ωB97M(2)//PBE0-D3(BJ) gives the gas-phase reaction Pt(dmae)2 → Pt(dmae) + dmae (dmae: 2-dimethylaminoethoxo) (remark: not checked against measurements; far from the other functionals) a bond-breaking enthalpy at 298 K of 548.5 kJ/mol.

DD-r2SCAN predicts that F on O's site next to N on O's site in theta-Al2O3 [C2/m] (in its lowest form at each charge) (remark: not checked against measurements) has a defect relaxation volume in charge state +1 at E<sub>F</sub> = E<sub>VBM</sub> of 4.0 Å³ and a relaxation volume in charge state +1 with the Fermi level at the conduction band minimum of 11.2 Å³.

HSE06-D3(BJ)//r2SCAN+rVV10 predicts that the reaction MoO2Cl* + H2 → MoHOCl(OH)* on amorphous WO3 with 4.1 OH per nm² (a model of tungsten's native oxide), carrying the product of O-H* + MoO2Cl2 → O-MoO2Cl* + HCl (1.46 nm² cell) (remark: not checked against measurements; one patch of a glass that a learned potential made; the precursor's own reaction is doubtful) has an E<sub>a</sub> from the adsorbed state of 1.80 eV, an apparent activation energy relative to the separated reactants of 1.75 eV and an E(adsorbed products) − E(separated reactants) of 0.41 eV.

r2SCAN meta-GGA gives an O atom (bonded to 2 In and 1 Ga; 3.14 Å from the defect) at interstitial H (charge +1; as a hydroxyl; nearest metals In at 2.4 Å, In at 2.8 Å, In at 2.8 Å, In at 2.9 Å and Ga at 3.0 Å) in amorphous multicomponent oxide with In, Ga and Zn cations in a mole ratio of 4:1:1 (remark: such values missed their lab check; a learned potential made the glass) a C_Q (e²qQ/h) of ¹⁷O of 5.24 MHz and an asymmetry parameter η of the electric field gradient tensor of 0.36.

r2SCAN+rVV10 gives initially clean bixbyite In<sub>2</sub>O<sub>3</sub>(111) after adsorption of 5.1 HBr/nm² (1.78 nm² cell) (remark: a rebuilt layer, which a real surface needn't reach; from a provisional projection) a mean H-O ICOHP for added H bonded to 1 O of -8.94 eV and an average covalent bond order ICOBI between H and O for newly added H bonded to 1 O of 0.74.

DFT-LDA predicts that tetragonal (P42/nmc) Hf0.5Zr0.5O2 with Ti on 6.25% of the cation sites (clamped to the polar phase's (001) plane at +1% biaxial strain, in its own lowest orientation, one quasi-random Hf15Zr15Ti2O64 cell) (remark: the same calculation in r2SCAN+rVV10 missed its lab check; the tetragonal cell is distorted, and is tetragonal only on average) has a mean static relative permittivity at constant strain of 33.4, an out-of-plane static permittivity at fixed strain, fourfold axis in plane of 42.2, a smallest principal component of the clamped static dielectric tensor of 19.2, an intermediate principal low-frequency dielectric constant at constant strain, ionic plus electronic of 37.1 and a largest eigenvalue of the static dielectric tensor at fixed strain of 43.7.

DFT (PBEsol) gives charge-compensated Y/Si co-doped polar orthorhombic ZrO<sub>2</sub> (Pca2_1) with Y on 6.25% and Si on 3.12% of cation sites and vacancies on 1.56% of O sites (stress-free, one quasi-random Zr29Y2SiO63 cell) (remark: not checked against measurements) a unit-cell edge length a of 5.255 Å, a unit-cell parameter b of 5.066 Å and a c-axis length of 5.091 Å.

DLPNO-CCSD(T)/CBS//B3LYP-D4 plus ωB97M-V/SMD solvation predicts that Si–O bond cleavage in Si(OSiH<sub>3</sub>)<sub>2</sub>F-OSiH<sub>3</sub> (a cluster model of SiO<sub>2</sub>) by HF<sub>2</sub>⁻ in aqueous solution (3 further explicit waters, etchant at 1 mol/L, associative path) (remark: this method missed its lab check; B3LYP-D4 and ωB97M-V disagree, so the saddle may be misplaced) has an effective activation Gibbs energy at 25 °C (maximum rise above the lowest preceding minimum, reactants included) of 61.5 kJ/mol and a log10 of the reaction rate per bond in 1/s from the Eyring equation at 25 °C with 1 M etchant of 2.0.

PBE0-D3(BJ) predicts that gaseous Ru(dmae)2 (dmae: 2-dimethylaminoethoxo) (remark: a ground state's spin is unsure) has a broken-symmetry (BS) singlet energy referenced to the triplet of 10.8 kJ/mol.

transition-state theory on optB88-vdW//r2SCAN+rVV10 predicts that the reaction O-H* + Ru(tmm)(CO)3 → O-Ru(CO)3(tmm·H)* (Ru(tmm)(CO)3 = tricarbonyl(trimethylenemethane)ruthenium) at a full inhibitor layer of pivalic acid (bound by tBuCOOH + OH* → C5H9O2* + H2O; 0.7 per nm²) on SiOCH model surface of methylated a-SiO<sub>2</sub> (2.8 Si-CH<sub>3</sub>/nm², 1.4 OH/nm²) (1.45 nm² cell, gas at 10 Pa) (remark: not checked against measurements; one patch of a glass that a learned potential made; the product can fall back, so it assumes a further step that takes 1 s; the slab may have a lower form; with estimated vibrations) has a log10(r<sub>net</sub> / s⁻¹) per site at 150 °C, competing reactions neglected of -10.4, a log10(r<sub>net</sub> / s⁻¹) per site at 250 °C, competing reactions neglected of -11.1 and a log10(r<sub>net</sub> / s⁻¹) per site at 350 °C, competing reactions neglected of -11.5.

r2SCAN+rVV10//rev-vdW-DF2 gives the reaction Rh(Me-amd)(CO)2(g) → Rh(s) + 1/2 CH3NC(CH3)NCH2(g) + HCN(g) + 2 CO(g) + CH4(g) (Me-amd: N,N'-dimethylacetamidinate) (remark: this method missed its lab check, putting depositions too far uphill) a ΔE<sub>el</sub> for the reaction of 2.81 eV, a free energy change of the reaction at 200 °C, 1 bar of each gas of 0.14 eV, a free energy change of the reaction at 300 °C, 1 bar of each gas of -0.35 eV and a free energy change of the reaction at 400 °C, 1 bar of each gas of -0.84 eV.

PBEsol (partly with r2SCAN force constants) + T-matrix and Boltzmann transport predicts that Mo at an interstitial site in diamond cubic silicon (neutral, 1e20 defects/cm³) (remark: the same calculation in r2SCAN missed its lab check; from a small supercell, whose images affect the defect strongly) has an average phonon-defect scattering rate at 1 THz due to force-constant changes only of 0.029 ns⁻¹, an average phonon-defect scattering rate at 1.5 THz due to force-constant changes only of 0.20 ns⁻¹, an average phonon-defect scattering rate at 2 THz due to force-constant changes only of 1.0 ns⁻¹, an average phonon-defect scattering rate at 3 THz due to force-constant changes only of 86 ns⁻¹, an average phonon-defect scattering rate at 4 THz due to force-constant changes only of 130 ns⁻¹ and an average phonon-defect scattering rate at 6 THz due to force-constant changes only of 160 ns⁻¹.

HSE06 hybrid DFT gives a substitutional Y impurity at the C site in zinc-blende silicon carbide (charge +3, Y relaxed off the site) (remark: from a small supercell, whose images affect the defect strongly) an interatomic distance from Y to each of its 2 nearest Si among the neighbours of Y and of its original site of 2.42 Å, a k<sub>stretch</sub>(Y–Si) for the 2 nearest Si neighbouring Y or its starting site of 14.7 eV/Å², an interatomic distance from Y to each of its 4 nearest C among the neighbours of Y and of its original site of 2.51 Å, a k<sub>stretch</sub>(Y–C) for the 4 nearest C neighbouring Y or its starting site of 3.0 eV/Å², an interatomic distance between Y and the 3rd through 4th nearest of the silicon atoms neighboring it or its unrelaxed position of 2.77 Å and a longitudinal spring constant between yttrium and its 3rd through 4th nearest silicon atoms among the neighbors of its relaxed and initial positions of 6.8 eV/Å².

DD-PBE0 predicts that an interstitial H2O (molecular or as 2 OH) in low-density amorphous InGaZnO<sub>4</sub> (ρ = 5.24 g/cm³) (mean over sites beside voids, Fermi level at the conduction band minimum, against water vapour) (remark: a learned potential made the glass; not checked against measurements, and a related check on crystals missed; without dispersion) has a formation energy (charge 0, as two hydroxyls) of -1.08 eV and a formation energy (charge 0, as a whole molecule) of -0.77 eV.

HSE06 hybrid DFT gives interstitial Be in HfO2 [Pca21] (in the lowest form on its migration path) (remark: not checked against measurements) a lowest principal elastic dipole moment at charge +2 and E<sub>F</sub> = E<sub>v</sub> (positive sign: defect expands the lattice) of -3.7 eV, a middle eigenvalue of the elastic dipole tensor, charge state +2, E<sub>F</sub> at the valence band maximum (positive for lattice expansion) of 6.5 eV and a most positive principal value of the elastic dipole tensor for charge state +2, Fermi level pinned at the VBM (positive for an expansive defect) of 15.1 eV.

r2SCAN + T-matrix and Boltzmann transport predicts that a substitutional Cu impurity at the B site in zinc-blende boron nitride (charge -2, no free-carrier scattering) (remark: this method missed its lab check on dopants that give free carriers; the defect's scattering is probably a little low) has a critical defect concentration for a 10% drop in κ<sub>L</sub> at room temperature of 3.7e+18 per cm³ and a critical defect concentration for a 50% drop in κ<sub>L</sub> at room temperature of 6.2e+19 per cm³.